First-principles data

According to r²SCAN, TaNbMoAu in F4̄3m, no. 216 has a mass density of 13.65 g/cm3, an average nearest-neighbor distance ⟨d_NN⟩ of 2.818 Å, a unit-cell edge length a of 6.509 Å and an avg. NN distance at the Au site (8 neighbors) of 2.818 Å.
According to r²SCAN, Ga₂AlPBi₂ in Imm2, no. 44 has a mass density of 6.152 g/cm3, an average nearest-neighbor distance ⟨d_NN⟩ of 2.583 Å, a unit-cell edge length a of 4.262 Å, a b-axis lattice constant of 4.279 Å, a c of 18.22 Å and an avg. NN distance at the Bi site (4 neighbors) of 2.699 Å.
At the r²SCAN level, Ge₉Sn₅ in R3m, no. 160 shows a mass density of 5.455 g/cm3, an average nearest-neighbor distance ⟨d_NN⟩ of 2.554 Å, a unit-cell edge length a of 4.248 Å, a c of 72.86 Å and an avg. NN distance at the Sn site (4 neighbors) of 2.647 Å.
At the GGA-PBEsol level, TiRh₂ in Cmmm, no. 65 (remark: doubtful) shows a mass density of 10.04 g/cm3.